Calculations on Zr4Ti2NbMoSi8 (Cm) with rSCAN yield an electronic density of states near the Fermi level (within about 0.4 eV) of 0.452 states/eV per atom.
Calculations on cubic FeRu (Pm$\bar{3}$m) with DFT-PBE yield an electronic density of states near the Fermi level (within about 0.4 eV) of 0.944 states/eV per atom and a largest on-site spin moment of 2.507 μB.
Calculations on trigonal Lu$_{2}$ScMg$_{9}$ (P$\bar{3}$m1) with DFT-PBE yield an electronic density of states near the Fermi level (within about 0.4 eV) of 0.797 states/eV per atom.
With DFT-r2SCAN, we obtain for orthorhombic HgGeMgO$_{3}$ (Pmm2) (under 12 GPa pressure) (remark: doubtful) an electronic density of states near the Fermi level (within about 0.4 eV) of 0.048 states/eV per atom.
With rSCAN, we obtain for monoclinic TaNbB$_{2}$ (Pm) an electronic density of states near the Fermi level (within about 0.4 eV) of 0.205 states/eV per atom.
Calculations on trigonal TaNb$_{2}$TiCo$_{8}$ (P3m1) with DFT-PBEsol yield an electronic density of states near the Fermi level (within about 0.4 eV) of 1.437 states/eV per atom, a spin polarization ratio near the Fermi energy of -6.71 % and a largest on-site spin moment of 0.557 μB.
With r²SCAN+rVV10, we obtain for rhombohedral TiTaC$_{2}$ (R$\bar{3}$m) an electronic density of states near the Fermi level (within about 0.4 eV) of 0.272 states/eV per atom.
With DFT-PBEsol, we obtain for tetragonal PbRuO$_{4}$ (P$\bar{4}$2$_{1}$m) (biaxial ε$_{∥}$ = -3%, (100) plane) (remark: doubtful: the average over energy may be far from the value at the Fermi level itself, and can even change the other way) an electronic density of states near the Fermi level (within about 0.4 eV) of 0.447 states/eV per atom.
Calculations on Li4Fe4As3Bi (P4mm) (-0.8% uniaxial strain along [001]) with DFT-PBEsol yield an electronic density of states near the Fermi level (within about 0.4 eV) of 0.664 states/eV per atom, a spin polarization ratio near the Fermi energy of -28.34 % and a largest on-site spin moment of 0.384 μB.
In the lab, MnTe (NiAs type, P63/mmc) shows an ordered moment of 5 μB (for Mn). With PW91, we obtain for cubic manganese(II) telluride (Fm$\bar{3}$m) (ferromagnetic order) an electronic density of states near the Fermi level (within about 0.4 eV) of 0.769 states/eV per atom, a spin polarization ratio near the Fermi energy of -38.03 % and a largest on-site spin moment of 3.912 μB.
With DFT-PBEsol, we obtain for hexagonal Pd$_{8}$Pb$_{3}$Si (P$\bar{6}$m2) (under 8 GPa pressure) an electronic density of states near the Fermi level (within about 0.4 eV) of 0.426 states/eV per atom.
With DFT-PBE, we obtain for WTeCrMoSe12 (P4) an electronic density of states near the Fermi level (within about 0.4 eV) of 0.270 states/eV per atom.
Calculations on monoclinic Ti$_{4}$PtNi$_{3}$Si$_{4}$ (Pm) (biaxial ε$_{∥}$ = -2.4%, (001) plane) with vdW-DF-cx (remark: doubtful: the average over energy may be far from the value at the Fermi level itself, and can even change the other way) yield an electronic density of states near the Fermi level (within about 0.4 eV) of 0.486 states/eV per atom.
With DFT-PBE, we obtain for rhombohedral MgAu$_{4}$S$_{6}$ (R$\bar{3}$m) an electronic density of states near the Fermi level (within about 0.4 eV) of 0.425 states/eV per atom.
Calculations on Sr2HfRuO6 (P4/mbm) with DFT-PBE yield an electronic density of states near the Fermi level (within about 0.4 eV) of 0.382 states/eV per atom.
Calculations on trigonal Ga$_{2}$AlB$_{3}$Sb$_{6}$ (P3m1) with DFT-PBE yield an electronic density of states near the Fermi level (within about 0.4 eV) of 0.398 states/eV per atom.